Simulation summary

1. BaAu4Ga4 [I4/m], non-spin-polarized: DFT-r2SCAN density 10.35 g/cm³, cohesive energy 3.48 eV/atom, states at Fermi level 0.184 per eV per atom
2. ThSbTe [P4/nmm]: r2SCAN+rVV10 density 8.94 g/cm³, energy above competing phases -50 meV/atom, cohesive energy 5.11 eV/atom, states at Fermi level 0.41 per eV per atom